First-principles data

According to HSE06, an O atom (bonded to 2 Al at 1.70 to 1.81 Å with an angle of 156°; 4.7 Å from the defect's centre; 3.7 Å into the amorphous Al2O3 from the interface) at an O vacancy (charge 0; 5.2 Å into the amorphous Al2O3 from the interface) in a stack of amorphous Al2O3 on an amorphous InGa3Zn2O8 substrate (remark: one small model of the interface) has a net charge on O from ground-state IAO population analysis of -0.94 e.
At the r²SCAN + transition-state theory level, H_i in a-In-Ga-O (In:Ga = 1:2) (model 3 (180 atoms/cell)) (remark: a learned potential made the glass; the activation energy is too high, to judge by measurements) shows an activation energy of diffusion for the defect in the +1 charge state, 100–400 °C of 1.09 eV and a common logarithm of the pre-exponential diffusion constant D₀ in cm² s⁻¹, charge state +1, 100 to 400 °C of -1.5.
At the HSE06 level, substitutional Mn on the W site with an adjacent H adatom in freestanding single-layer 2H-WS2 (remark: such sites, shapes and spins missed their lab check) shows a net Bader charge of Mn in the -2 charge state of 1.21 e, a d(H–S) to the nearest neighbour at q = -2 of 1.35 Å, a H height above the top atomic layer in charge state -2 of 1.07 Å and a net Bader charge of H in the -2 charge state of -0.01 e.
According to r²SCAN, a Ga atom (bonded to 4 O; 3.86 Å from the defect) at an O vacancy holding two H (charge 0; as two H on metals; the missing O was bonded to 3 Ga; nearest metals Ga at 1.9 Å, Ga at 2.0 Å, Ga at 2.4 Å, Ga at 3.3 Å and Ga at 3.4 Å) in amorphous Ga-Zn mixed oxide with a molar Ga-to-Zn ratio of 2:1 (remark: such values missed their lab check; a learned potential made the glass) has a ⁷¹Ga quadrupolar coupling constant C_Q of -27.7 MHz and an electric field gradient asymmetry parameter of 0.20.
At the transition-state theory on optB88-vdW//r²SCAN+rVV10 level, the reaction [C4H9S]* + Hf(NMe2)4 → NMe2* + [C4H9S]Hf(NMe2)3 (Hf(NMe2)4 = tetrakis(dimethylamido)hafnium) at a full inhibitor layer of butanethiol (bound by BuSH + OH* → C4H9S* + H2O; 5.2 per nm²) on non-crystalline InGaZnO4 with 6.9 surface OH groups per square nanometer (1.16 nm² slab cell, gas phase at 10 Pa) (remark: not checked against measurements; one patch of a glass that a learned potential made; the separated products may be too high; the slab has a lower form; with estimated vibrations) shows a log10 of the first-order rate constant for desorption of the gaseous product in s⁻¹ at 250 °C of 11.8.
At the RPBE level, a single Au atom adsorbed on Ir(111) (remark: the same calculation in r2SCAN+rVV10 missed its lab check on metal adatoms) shows an E_ads (vs. isolated atom, negative = bound) of -2.415 eV.
According to harmonic transition-state theory on rev-vdW-DF2, the reaction CH4* → CH3* + H* on Al-terminated θ-CuAl2(001) precovered with 8.2 CH3 per nm² (1.46 nm² of surface per periodic cell) (remark: this method missed its lab check on clean surfaces' barriers; the surface itself rearranges; the layer rearranges into a higher form than its reference, and a lower one may exist) has a common logarithm of the rate constant of the back reaction in s⁻¹ per site, at 300 °C and unit coverages of 1.1.
At the one-shot HSE06 on r²SCAN+rVV10 orbitals and geometries level, a free-standing (111) film of 5 cation layers cut from monoclinic (P21/c) ZrO2 (1×2 cell, bare) (remark: not checked against measurements; the k-mesh can miss a band edge) shows an electron affinity measured from the bulk EC to the mean of the two surface vacuum levels of 2.62 eV.
According to r²SCAN+rVV10, w-Zn0.67Mg0.33O with 4.17% Sc and 2.08% compensating vacancies on the cation sublattice (fully relaxed, single Zn29Mg16Sc2O48 SQS) has a mass per unit volume of 4.629 g/cm3, an effective polar phonon wavenumber perpendicular to c of 445 cm^-1 and an effective frequency of polar phonons polarised along c of 352 cm^-1.
According to r²SCAN ΔSCF on r²SCAN+rVV10 geometries, a C atom (bonded to 2 H, and to 3 Ru of the surface) of intact adsorbed CH2 on Ru(0001)-(2×2) with 0.25 ML of O in hcp sites (0.99 nm⁻² coverage) has a C 1s BE (vs. EF, one-point calibration to experiment) of 283.46 eV.
At the PBEsol on r²SCAN geometries level, interstitial Rh in amorphous Ni60Nb40 (initially placed in the largest voids and relaxed, averaged over sites) (remark: not checked against measurements; a learned potential made the glass; other atoms move most in some hops) shows a saddle-point energy of the lowest-barrier hop relative to bulk Rh of 1.12 eV.
According to RPBE-D3//r²SCAN+rVV10, RuCp2 adsorbed on hydroxylated β-Ga2O3(010), with 5.8 terminal OH and 5.8 bridging OH per nm² (molecularly adsorbed at 0.73 per nm²) (remark: not checked against measurements) has an E_ads (negative for stable adsorption) of -0.81 eV.
According to rev-vdW-DF2//r²SCAN+rVV10, the reaction [C6H6N]* + MoO2Cl2 → Cl* + [C6H6N]MoO2Cl at a full inhibitor layer of aniline (bound by aniline → C6H6N* + ½ H2; 4.5 per nm²) on clean (100) surface of TiN (cell footprint 1.78 nm²) (remark: not checked against measurements; from a constrained structure, not a true saddle; the top may be a constrained point on the way into the layer) has a ΔETS (vs. separated reactants) of 1.33 eV.
At the transition-state theory on HSE06-D3(BJ)//r²SCAN+rVV10 level, MoCl5 adsorbed on a full inhibitor layer of (tert-butyl)(dimethylamino)dimethylsilane (bound by SiMe2(tBu)(NMe2) + H* → SiC6H15* + C2H7N; 2.1 per nm²) on non-crystalline SiO2 with 4.1 surface OH groups per square nanometer (1.45 nm² slab cell, gas phase at 10 Pa) (remark: not checked against measurements; one patch of a glass that a learned potential made; the slab has a lower form; with estimated vibrations) shows a log10 of the equilibrium fractional coverage by the intact molecule at 400 °C, ignoring reactions of -7.1.
According to rev-vdW-DF2, SiH2I adsorbed on Si-terminated ZrSi2(021) (axes c < a < b) (remark: this method missed its lab check) has a reaction energy to form it from the gases SiH4, HI and H2 of -1.94 eV.
According to harmonic transition-state theory on RPBE//rev-vdW-DF2, surface decomposition of SiF4* to SiF3* + F* on the Si termination of Mo3Si(110) (remark: the reactant is unbound in this method, so this means little) has a log10 of the forward rate constant in s⁻¹ at 200 °C of 0.7, a log10 of the forward rate constant in s⁻¹ at 300 °C of 2.6 and a log10 of the forward rate constant in s⁻¹ at 400 °C of 4.0.